First-principles data

1. (0001) face of ruthenium with 25% of its hcp hollows filled by oxygen in a 2×2 superstructure, Si atom (bonded to 2 Cl, and to O and Ru of the surface) of intact adsorbed SiCl2, coverage 0.99 per nm²: RPBE ΔSCF on r2SCAN+rVV10 geometries (remark: not checked against measurements; a bond of the surface opens) core-level Si 2p3/2 binding-energy shift (relative to Si bonded to 2 Cl in gaseous SiCl2, after adding the adsorbate-free surface's work function) -3.26 eV
2. clean Rh(111) surface, Si atom (in C6H14NSi; bonded to N, and to 3 Rh of the surface) of reacted SiH3(NiPr2) (split into C6H14NSi (on Rh) and 3 × H (on Rh)), coverage 1.01 per nm²: RPBE ΔSCF on r2SCAN+rVV10 geometries (remark: not checked against measurements; other products may be lower) core-level Si 2p3/2 binding-energy shift (relative to Si bonded to 3 H and N in gaseous SiH3(NiPr2), after adding the adsorbate-free surface's work function) -2.02 eV
3. distorted form of the adsorbate-free c-TaN(100) surface, Si atom (bonded to 2 C and 2 N, and to N of the surface) of intact adsorbed SiMe2(NMe2)2, coverage 0.65 per nm²: PBEsol ΔSCF on r2SCAN+rVV10 geometries (remark: not checked against measurements; the thin slab distorts; the surface is metastable, as it has a lower form; partly dissociated, with a bond stretched by over 18%; the slab is probably too thin, so it may be 0.4 eV off) core-level Si 2p3/2 binding-energy shift (relative to Si bonded to 2 N and 2 C in gaseous SiMe2(NMe2)2, after adding the adsorbate-free surface's work function) -0.78 eV
4. clean RuAl(110) surface, Si atom (bonded to 2 H and 2 N, and to 2 Ru of the surface) of intact adsorbed SiH2(NMe2)2, coverage 1.00 per nm²: RPBE ΔSCF on r2SCAN+rVV10 geometries (remark: not checked against measurements; at best metastable, as a reacted form is lower) core-level Si 2p3/2 binding-energy shift (relative to Si bonded to 2 H and 2 N in gaseous SiH2(NMe2)2, after adding the adsorbate-free surface's work function) -1.66 eV
5. amorphous SiO2 surface with OH at an areal density of 4.1 nm⁻², Si atom (in a molecule with no bond to the surface; bonded to 3 O and C) of intact adsorbed (3-aminopropyl)triethoxysilane, coverage 0.69 per nm²: HSE06 ΔSCF on r2SCAN+rVV10 geometries (remark: not checked against measurements; one small patch, and a learned potential made the glass; the surface is metastable, as it has a lower form) core-level Si 2p3/2 binding-energy shift (relative to Si bonded to 3 O and C in gaseous APTES) 0.78 eV
6. bare CoSi2(111), ending in a Si-Co-Si trilayer, Si atom (in F3Si; bonded to 3 F, and to Co of the surface) of reacted SiF4 (split into F3Si (on Co) and F (on Si)), coverage 0.91 per nm²: r2SCAN ΔSCF on r2SCAN+rVV10 geometries (remark: not checked against measurements; other products may be lower) core-level Si 2p3/2 binding-energy shift (relative to Si bonded to 4 F in gaseous SiF4, after adding the adsorbate-free surface's work function) -5.14 eV, initial-state part of the Si 2p3/2 shift (relative to Si bonded to 4 F in gaseous SiF4, after adding the adsorbate-free surface's work function) -1.44 eV, final-state (screening) part of the Si 2p3/2 shift (relative to Si bonded to 4 F in gaseous SiF4, after adding the adsorbate-free surface's work function) -3.70 eV
7. clean NiAl(110) surface, Si atom (bonded to 3 H, and to 2 Ni of the surface; one of 2 alike) of intact adsorbed Si2H6, coverage 1.08 per nm²: PBEsol ΔSCF on r2SCAN+rVV10 geometries (remark: not checked against measurements; partly dissociated, with a bond stretched by over 18%) core-level Si 2p3/2 binding-energy shift (relative to Si bonded to 3 H and Si in gaseous Si2H6, after adding the adsorbate-free surface's work function) -1.88 eV
8. clean (100) surface of germanium with p(2×2) ordering of buckled dimers, Si atom (in Cl3Si; bonded to 3 Cl, and to Ge of the surface) of reacted SiCl4 (split into Cl3Si (on Ge) and Cl (on Ge)), coverage 0.78 per nm²: r2SCAN ΔSCF on r2SCAN+rVV10 geometries (remark: not checked against measurements; other products may be lower) core-level Si 2p3/2 binding-energy shift (relative to Si bonded to 4 Cl in gaseous SiCl4) -3.12 eV, initial-state part of the Si 2p3/2 shift (relative to Si bonded to 4 Cl in gaseous SiCl4) -0.95 eV, final-state (screening) part of the Si 2p3/2 shift (relative to Si bonded to 4 Cl in gaseous SiCl4) -2.17 eV
9. β-Si3N4 (0001) with surface densities of 6.0 nm⁻² for NH2 and 6.0 nm⁻² for NH, Si atom (in Cl2Si; bonded to 2 Cl, and to N of the surface) of the adsorbed product of the step N-SiCl3* + H → N-SiCl2* + HCl (earlier: SiCl4 binds at N-H and loses Cl as HCl), coverage 0.67 per nm²: r2SCAN ΔSCF on r2SCAN+rVV10 geometries (remark: not checked against measurements; the product may have lower forms; less sure, as electrons probably drifted into a level that the hole pulls down) core-level Si 2p3/2 binding-energy shift (relative to Si bonded to 4 Cl in gaseous SiCl4) -3.88 eV, final-state (screening) part of the Si 2p3/2 shift (relative to Si bonded to 4 Cl in gaseous SiCl4) -1.27 eV
10. amorphous InGaZnO4 surface with OH at an areal density of 6.9 nm⁻², Si atom (in C3H9Si; bonded to 3 C, and to O of the surface) of the adsorbed product of the step O-H* + SiMe3(NMe2) → O-SiMe3* + HNMe2, coverage 0.86 per nm²: r2SCAN ΔSCF on r2SCAN+rVV10 geometries (remark: not checked against measurements; one small patch, and a learned potential made the glass; the surface is metastable, as it has a lower form; the product may have lower forms) core-level Si 2p3/2 binding-energy shift (relative to Si bonded to N and 3 C in gaseous SiMe3(NMe2)) -0.67 eV, initial-state part of the Si 2p3/2 shift (relative to Si bonded to N and 3 C in gaseous SiMe3(NMe2)) 0.13 eV, final-state (screening) part of the Si 2p3/2 shift (relative to Si bonded to N and 3 C in gaseous SiMe3(NMe2)) -0.80 eV
11. clean MgO(100) surface, Si atom (in H9NSi3; bonded to 3 H and N) of reacted trisilylamine (rearranged), coverage 0.71 per nm²: HSE06 ΔSCF on r2SCAN+rVV10 geometries (remark: not checked against measurements; other products may be lower) core-level Si 2p3/2 binding-energy shift (relative to Si bonded to 3 H and N in gaseous SiH3(NSi2H6)) -2.07 eV
12. clean Mo(110) surface, Si atom (bonded to H and 3 Cl) of intact adsorbed SiHCl3, coverage 0.89 per nm²: r2SCAN ΔSCF on r2SCAN+rVV10 geometries (remark: not checked against measurements; at best metastable, as a reacted form is lower) core-level Si 2p3/2 binding-energy shift (relative to Si bonded to H and 3 Cl in gaseous SiHCl3, after adding the adsorbate-free surface's work function) -1.83 eV, initial-state part of the Si 2p3/2 shift (relative to Si bonded to H and 3 Cl in gaseous SiHCl3, after adding the adsorbate-free surface's work function) 1.39 eV, final-state (screening) part of the Si 2p3/2 shift (relative to Si bonded to H and 3 Cl in gaseous SiHCl3, after adding the adsorbate-free surface's work function) -3.22 eV
13. clean Ir(111) surface, Si atom (bonded to 4 O) of intact adsorbed Si(OEt)4, coverage 0.98 per nm²: PBEsol ΔSCF on r2SCAN+rVV10 geometries (remark: not checked against measurements) core-level Si 2p3/2 binding-energy shift (relative to Si bonded to 4 O in gaseous Si(OEt)4, after adding the adsorbate-free surface's work function) 0.57 eV
14. clean (100) surface of silicon with p(2×2) ordering of buckled dimers, Si atom (in Cl5Si2; bonded to 3 Cl and Si) of reacted Si2Cl6 (split into Cl5Si2 (on Si) and Cl (on Si)), coverage 0.85 per nm²: HSE06 ΔSCF on r2SCAN+rVV10 geometries (remark: not checked against measurements; other products may be lower) core-level Si 2p3/2 binding-energy shift (relative to Si bonded to 3 Cl and Si in gaseous Si2Cl6) -1.32 eV
15. clean Cu(111) surface, Si atom (in ClH2Si; bonded to 2 H and Cl, and to 3 Cu of the surface) of the adsorbed product of the step SiH2Cl2 → SiH2Cl* + Cl*, coverage 1.14 per nm²: PBEsol ΔSCF on r2SCAN+rVV10 geometries (remark: not checked against measurements; the product may have lower forms) core-level Si 2p3/2 binding-energy shift (relative to Si bonded to 2 H and 2 Cl in gaseous SiH2Cl2, after adding the adsorbate-free surface's work function) -3.53 eV
16. clean C54 TiSi2(001) surface, Si atom (bonded to 3 H, and to Ti of the surface) of intact adsorbed SiH4, coverage 0.64 per nm²: RPBE ΔSCF on r2SCAN+rVV10 geometries (remark: not checked against measurements; the thin slab distorts; the surface is metastable, as it has a lower form) core-level Si 2p3/2 binding-energy shift (relative to Si bonded to 4 H in gaseous SiH4, after adding the adsorbate-free surface's work function) -3.50 eV
17. bare W(110), Si atom (in C5H15N2Si; bonded to 2 N and C, and to 2 W of the surface) of reacted SiMe2(NMe2)2 (split into C5H15N2Si (on W) and CH3 (on W)), coverage 0.88 per nm²: PBEsol ΔSCF on r2SCAN+rVV10 geometries (remark: not checked against measurements; other products may be lower) core-level Si 2p3/2 binding-energy shift (relative to Si bonded to 2 N and 2 C in gaseous SiMe2(NMe2)2, after adding the adsorbate-free surface's work function) -0.75 eV
18. bare α-Al2O3(0001), Si atom (in SiH2; bonded to 2 H, and to 3 O of the surface) of reacted SiH2Cl2 (split into SiH2 (on O) and 2 × Cl (on Al)), coverage 0.73 per nm²: HSE06 ΔSCF on r2SCAN+rVV10 geometries (remark: not checked against measurements; other products may be lower) core-level Si 2p3/2 binding-energy shift (relative to Si bonded to 2 H and 2 Cl in gaseous SiH2Cl2) -2.27 eV
19. bare NiSi (010) substrate (Pnma axes, b < a, c), Si atom (in Cl2HSi; bonded to H and 2 Cl, and to Si of the surface) of reacted SiHCl3 (split into Cl2HSi (on Ni and Si) and Cl (on Si)), coverage 0.89 per nm²: PBEsol ΔSCF on r2SCAN+rVV10 geometries (remark: not checked against measurements; the thin slab distorts; the surface is metastable, as it has a lower form; other products may be lower) core-level Si 2p3/2 binding-energy shift (relative to Si bonded to H and 3 Cl in gaseous SiHCl3, after adding the adsorbate-free surface's work function) -3.31 eV
20. bare Al(111), Si atom (in ClH2Si; bonded to 2 H and Cl, and to Al of the surface) of reacted SiH2Cl2 (split into ClH2Si (on Al) and Cl (on Al)), coverage 0.91 per nm²: r2SCAN ΔSCF on r2SCAN+rVV10 geometries (remark: not checked against measurements; other products may be lower) core-level Si 2p3/2 binding-energy shift (relative to Si bonded to 2 H and 2 Cl in gaseous SiH2Cl2, after adding the adsorbate-free surface's work function) -4.46 eV, initial-state part of the Si 2p3/2 shift (relative to Si bonded to 2 H and 2 Cl in gaseous SiH2Cl2, after adding the adsorbate-free surface's work function) -1.47 eV, final-state (screening) part of the Si 2p3/2 shift (relative to Si bonded to 2 H and 2 Cl in gaseous SiH2Cl2, after adding the adsorbate-free surface's work function) -2.99 eV
21. hydroxylated monoclinic ZrO2(-111), with 4.5 bridging OH per nm², Si atom (in Cl2HSi; bonded to H and 2 Cl, and to 2 O of the surface) of reacted SiHCl3 (split into Cl2HSi (on O and Zr) and Cl (on Zr)), coverage 0.75 per nm²: PBEsol ΔSCF on r2SCAN+rVV10 geometries (remark: not checked against measurements; other products may be lower) core-level Si 2p3/2 binding-energy shift (relative to Si bonded to H and 3 Cl in gaseous SiHCl3) -2.53 eV
22. bare TiN(100), Si atom (bonded to 2 H, and to Ti of the surface) of intact adsorbed SiH2I2, coverage 0.86 per nm²: r2SCAN ΔSCF on r2SCAN+rVV10 geometries (remark: not checked against measurements; partly dissociated, with a bond stretched by over 18%) core-level Si 2p3/2 binding-energy shift (relative to Si bonded to 2 H and 2 I in gaseous SiH2I2, after adding the adsorbate-free surface's work function) -5.55 eV, initial-state part of the Si 2p3/2 shift (relative to Si bonded to 2 H and 2 I in gaseous SiH2I2, after adding the adsorbate-free surface's work function) -3.35 eV, final-state (screening) part of the Si 2p3/2 shift (relative to Si bonded to 2 H and 2 I in gaseous SiH2I2, after adding the adsorbate-free surface's work function) -2.20 eV
23. hydroxylated monoclinic HfO2(-111), with 2.3 terminal OH and 2.3 bridging OH per nm², Si atom (in C3H7Cl2Si; bonded to C and 2 Cl, and to 2 O of the surface) of the adsorbed product of the step O-H* + Si(nPr)Cl3 → O-Si(nPr)Cl2* + HCl, coverage 0.76 per nm²: r2SCAN ΔSCF on r2SCAN+rVV10 geometries (remark: not checked against measurements; the product may have lower forms) core-level Si 2p3/2 binding-energy shift (relative to Si bonded to C and 3 Cl in gaseous Si(nPr)Cl3) -2.02 eV, initial-state part of the Si 2p3/2 shift (relative to Si bonded to C and 3 Cl in gaseous Si(nPr)Cl3) -0.83 eV, final-state (screening) part of the Si 2p3/2 shift (relative to Si bonded to C and 3 Cl in gaseous Si(nPr)Cl3) -1.19 eV
24. hydroxylated anatase TiO2(001) surface (4.7 terminal OH/nm²), Si atom (in C6H19N2Si, which has no bond to the surface; bonded to 2 N and 2 C) of reacted SiMe2(NMe2)2 (turned into C6H19N2Si (with H from the slab, with no bond to the surface)), coverage 0.78 per nm²: HSE06 ΔSCF on r2SCAN+rVV10 geometries (remark: not checked against measurements; the real surface's full reconstruction is left out; other products may be lower) core-level Si 2p3/2 binding-energy shift (relative to Si bonded to 2 N and 2 C in gaseous SiMe2(NMe2)2) 1.53 eV